{"formula": "the aqueous cleavage of the Si-O bond of Si(OH)3-OSi(OSiH3)3 (a cluster model of SiO2) by F⁻", "case": "3 further explicit waters, etchant at 1 mol/L, associative path", "xc": "ωB97M-V/SMD//B3LYP-D4", "remark": "this method missed its lab check", "electronic part (gas phase) of the Gibbs activation barrier at 25 °C [kJ/mol]": -120.7, "continuum solvation contribution to the Gibbs energy of activation at 25 °C [kJ/mol]": 84.2, "ZPE part of the Gibbs barrier (25 °C) [kJ/mol]": 18.0, "thermal enthalpy part of the Gibbs energy barrier at 25 °C [kJ/mol]": -5.8, "−TΔS contribution to ΔG‡ at 25 °C [kJ/mol]": 68.9}
{"formula": "formation of [HfCl3]⁻ together with rearranged [NC4H8]⁺ by electron impact on HfCl3(NC4H8)(g)", "case": "ligand: pyrrolidino", "xc": "ωB97M-V//ωB97X-D3(BJ)", "remark": "not checked against measurements", "thermodynamic threshold energy at 0 K [eV]": 8.05}
{"formula": "HCl-adsorbed AlN(10-10) (surface density 4.3 HCl nm⁻², no preadsorbed species)", "case": "cell area 0.93 nm²", "xc": "RPBE//r²SCAN+rVV10", "change in vacuum level on surface modification, aligned to the potential in the slab interior [eV]": 1.67}
{"formula": "alpha-quartz SiO2", "sg": "P3221", "case": "platinum replacing silicon, total spin moment of 1 μB in the +1 charge state and 2 μB in the 0 charge state", "xc": "r²SCAN", "remark": "the spin is unsure", "generalised configuration coordinate offset ΔQ between the +1 and 0 charge states [amu^½ Å]": 3.69, "maximum atomic displacement between charge states +1 and 0 [Å]": 0.33}
{"formula": "a-InGaZnO4 (cooling rate 3 K/ps)", "case": "O atom (bonded to 2 In and 1 Ga; 3.78 Å from the defect) at an O vacancy (charge 0; the missing O was bonded to 1 Ga and 3 Zn; nearest metals Ga at 1.6 Å, Zn at 1.8 Å, Zn at 1.8 Å, Zn at 3.1 Å and Ga at 3.4 Å)", "xc": "r²SCAN", "remark": "such values missed their lab check; a learned potential made the glass", "C_Q(¹⁷O) [MHz]": 5.55, "asymmetry parameter η of the electric field gradient tensor": 0.31}
{"formula": "bare Au(111)", "case": "ordered monolayer of the phosphonic acid C12H27O3P (R-PO(OH)2 → RPO3* + H2, R = dodecyl), 3.43 molecules per nm², 1 per cell", "xc": "r²SCAN+rVV10 on rev-vdW-DF2 geometries", "remark": "this kind of calculation missed its lab check; such changes were mostly too negative; without the herringbone reconstruction", "work function shift ΔΦ on coating [eV]": 0.14}
{"formula": "reaction Ru(cymene)(tmm)* → Ru(cymene)* + tmm* on Ru(0001)", "case": "cymene: p-cymene, tmm: trimethylenemethane", "xc": "rev-vdW-DF2", "remark": "this method missed its lab check; the path may rise further; only an estimate, as no saddle converged", "activation energy (Ea) relative to the adsorbed reactant state [eV]": 1.33, "transition-state level on the energy profile, with the gas-phase reactant as zero [eV]": -0.47}
{"formula": "4H-SiC", "sg": "P63mc", "case": "I on C's site, 4H polytype, hexagonal (h) C site, charge +3, no free-carrier scattering, 1e20 defects/cm³, 300 K, relaxation-time approximation", "xc": "r²SCAN + T-matrix and Boltzmann transport", "remark": "this method missed its lab check on dopants that give free carriers; the defect's scattering is probably a little low", "phonon frequency at 50% cumulative lattice thermal conductivity [THz]": 2.6, "phonon MFP Λ at κ_cum/κL = 50% [nm]": 810}
{"formula": "wurtzite GaN with Mg on 8.33% of the cation sites and O on 8.33% of the anion sites", "case": "stress-free, Ga44Mg4N44O4 SQS supercell, one configuration", "xc": "LDA", "remark": "the same calculation in HSE06 missed its lab check", "theoretical band gap (counting any defect levels) [eV]": 2.04}
{"formula": "electron-induced dipolar dissociation of gaseous GeOI into O⁻ and GeI⁺", "xc": "r²SCAN-D4//ωB97X-D3(BJ)", "remark": "not checked against measurements", "thermodynamic threshold energy at 0 K [eV]": 10.19}
{"formula": "HfO2/SiO2 bilayer on (001)-oriented Si0.5Ge0.5 epitaxially strained to the Si lattice", "case": "Si atom (bonded to 4 O at 1.60 to 1.64 Å; 3.0 Å into the amorphous SiO2 from the Si0.5Ge0.5/SiO2 interface at the channel's upper face) in a stack", "xc": "HSE06", "remark": "one small model of the interface; the alloy is an ordered stand-in", "IAO-derived net atomic charge q(Si) in the ground state [e]": 1.82}
{"formula": "Ga2O3 in the amorphous state", "case": "Ga atom (bonded to 5 O at 1.84 to 2.06 Å), quenched, defect-free, sample ID 1", "xc": "r²SCAN", "remark": "such values missed their lab check; a learned potential made the glass", "nuclear quadrupole coupling constant C_Q of ⁷¹Ga [MHz]": 14.2, "asymmetry parameter η of the electric field gradient tensor": 0.47}